According to HSE06, ZrFe₂Ga (Fm3̄m, cubic) (at the lattice parameters of TiFe₂Ga) (remark: doubtful: a control may not isolate what it is meant to, or may not be quite as described) has a net moment of 0.23 μB per atom. At the optB88-vdW level, Ni₂PtMn (P4/mmm, tetragonal) shows a net moment of 1.19 μB per atom. According to HSE06, BaMn₂Bi₂ (I4/mmm, tetragonal) (external pressure of 2 GPa) has a net moment of 0.00 μB per atom. According to HSE06, CaVZnF₆ (P312, trigonal) (+3.6% biaxial strain in (0001), no Poisson relaxation) has a net moment of 0.33 μB per atom. At the HSE06 level, Co6SiGe (Fm-3m) shows a net moment of 1.29 μB per atom. According to LDA, Ta₂Ti₂CN₃ (Pm, monoclinic) has a net moment of 0.00 μB per atom. At the PBEsol level, FrRuF₆ (R3̄, rhombohedral) shows a net moment of 0.38 μB per atom. According to BLYP, Zr₄WCr (P4/mmm, tetragonal) (at the lattice parameters of Ta₄WCr) (remark: doubtful) has a net moment of 0.12 μB per atom.